First-principles data

According to WC, TlGaSeTe (Amm2) (remark: doubtful: it includes the strain energy of another functional's geometry) has an energy relative to the Fmmm order of -0.288 meV/atom. At the PET-OMat-S (machine-learned potential) level, ordered TiSi₀.₇₅Ge₀.₂₅ (Cmmm) shows an energy relative to the Fmmm order of -6.055 meV/atom. According to GGA-PBEsol, ordered GaTe₀.₅Se₀.₅ (Pbcm) (remark: doubtful: it includes the strain energy of another functional's geometry) has an energy relative to the Fmmm order of -5.188 meV/atom. At the r²SCAN level, ordered Sc₀.₇₅In₀.₂₅N (C2/c) (remark: doubtful: it includes the strain energy of another functional's geometry) shows an energy relative to the Fmmm order of -6.219 meV/atom.